Calculated properties

With HSE06, we obtain for polar orthorhombic (Pca21) ZrO2 with Ce on 12.5% of the cation sites, with the dopants filling adjacent cation planes in turn, normal to the polar phase's a axis (stress-free, Zr28Ce4O64 cell) (remark: not checked against measurements) an average ion-clamped dielectric constant ε∞ of 4.80.
With HSE06, we obtain for tetragonal (P42/nmc) Hf0.25Zr0.75O2 with Sr on 6.25% of the cation sites and compensating vacancies on 3.12% of the O sites (stress-free, one quasi-random Zr23Hf7Sr2O62 cell) (remark: not checked against measurements; the tetragonal cell is distorted, and is tetragonal only on average; nearer to cubic than to tetragonal) an average ion-clamped dielectric constant ε∞ of 4.55.
With r2SCAN, we obtain for Sc-doped tetragonal (P42/nmc) ZrO₂ with Sc on 12.5% of cation sites and compensating vacancies on 3.12% of O sites (clamped to the polar phase's (111) plane at 0% biaxial strain, in its own lowest orientation, one quasi-random Zr28Sc4O62 cell) (remark: not checked against measurements) an average ion-clamped dielectric constant ε∞ of 4.98.